DFT results

We ran r²SCAN on dolomite-type B2BaO6Sn (temp. 600 K) and found that its cubic anharmonicity of the forces at classical thermal amplitudes as a percentage of the harmonic term is 20, its four-phonon percentage of the total scattering rate of heat-carrying phonons is 28 and its wave-like tunneling share of κL in percent is 19.
We ran r²SCAN on BiInO3 in Pna21 (temp. 300 K) and found that its cubic anharmonicity of the forces at classical thermal amplitudes as a percentage of the harmonic term is 16, its four-phonon percentage of the total scattering rate of heat-carrying phonons is 11 and its wave-like tunneling share of κL in percent is 15.
We ran r2SCAN+rVV10 on CaSe2Te2Y2 in P2/m (temp. 600 K) and found that its cubic anharmonicity of the forces at classical thermal amplitudes as a percentage of the harmonic term is 27, its four-phonon percentage of the total scattering rate of heat-carrying phonons is 12 and its wave-like tunneling share of κL in percent is 8.
We ran r2SCAN+U on BaNiAtO6 in C2 (at 300 K) and found that its cubic anharmonicity of the forces at classical thermal amplitudes as a percentage of the harmonic term is 16, its four-phonon percentage of the total scattering rate of heat-carrying phonons is 5 and its wave-like tunneling share of κL in percent is 3.
We ran r²SCAN on BaSm2PtO5 in P4/mbm (at 600 K) and found that its cubic anharmonicity of the forces at classical thermal amplitudes as a percentage of the harmonic term is 22, its four-phonon percentage of the total scattering rate of heat-carrying phonons is 18 and its wave-like tunneling share of κL in percent is 32.
When Ac2Ce2O7 in Fd-3m (temp. 300 K) is calculated with r²SCAN, the cubic anharmonicity of the forces at classical thermal amplitudes as a percentage of the harmonic term is 14, the four-phonon percentage of the total scattering rate of heat-carrying phonons is 6 and the wave-like tunneling share of κL in percent is 11.
We ran r²SCAN on BiGdO4 in P21/c (temp. 600 K) and found that its cubic anharmonicity of the forces at classical thermal amplitudes as a percentage of the harmonic term is 22, its four-phonon percentage of the total scattering rate of heat-carrying phonons is 19 and its wave-like tunneling share of κL in percent is 29.
When As2BaIn2 in P2/m (temp. 600 K) is calculated with r2SCAN+rVV10, the cubic anharmonicity of the forces at classical thermal amplitudes as a percentage of the harmonic term is 28, the four-phonon percentage of the total scattering rate of heat-carrying phonons is 11 and the wave-like tunneling share of κL in percent is 13.
When Ba2AgAlS4 in P21/c (at 300 K) is calculated with r2SCAN+rVV10, the cubic anharmonicity of the forces at classical thermal amplitudes as a percentage of the harmonic term is 20, the four-phonon percentage of the total scattering rate of heat-carrying phonons is 19 and the wave-like tunneling share of κL in percent is 24.
We ran r2SCAN+rVV10 on ordered Mg0.5Zn0.5Se in R3m (temp. 300 K) and found that its cubic anharmonicity of the forces at classical thermal amplitudes as a percentage of the harmonic term is 21, its four-phonon percentage of the total scattering rate of heat-carrying phonons is 17 and its wave-like tunneling share of κL in percent is 1.
When O7Ru2Y2 in Fd-3m (temp. 300 K) is calculated with r²SCAN, the cubic anharmonicity of the forces at classical thermal amplitudes as a percentage of the harmonic term is 14, the four-phonon percentage of the total scattering rate of heat-carrying phonons is 5 and the wave-like tunneling share of κL in percent is 7.
When ordered SrTe0.25Se0.75 in P2/c (temp. 300 K) is calculated with r2SCAN+rVV10, the cubic anharmonicity of the forces at classical thermal amplitudes as a percentage of the harmonic term is 18 and the four-phonon percentage of the total scattering rate of heat-carrying phonons is 11.
We ran r2SCAN+U on BaNiNpO6 in C2 (temp. 600 K) and found that its cubic anharmonicity of the forces at classical thermal amplitudes as a percentage of the harmonic term is 22, its four-phonon percentage of the total scattering rate of heat-carrying phonons is 12 and its wave-like tunneling share of κL in percent is 21.
When double perovskite IrLuO6Sr2 (temp. 600 K) is calculated with r²SCAN, the cubic anharmonicity of the forces at classical thermal amplitudes as a percentage of the harmonic term is 21, the four-phonon percentage of the total scattering rate of heat-carrying phonons is 13 and the wave-like tunneling share of κL in percent is 25.
When Ga2O4Zn in Imma (temp. 600 K) is calculated with r²SCAN, the cubic anharmonicity of the forces at classical thermal amplitudes as a percentage of the harmonic term is 23, the four-phonon percentage of the total scattering rate of heat-carrying phonons is 12 and the wave-like tunneling share of κL in percent is 8.
When CrO6SnZr in P42nm (temp. 600 K) is calculated with r2SCAN+U, the cubic anharmonicity of the forces at classical thermal amplitudes as a percentage of the harmonic term is 20, the four-phonon percentage of the total scattering rate of heat-carrying phonons is 9 and the wave-like tunneling share of κL in percent is 21.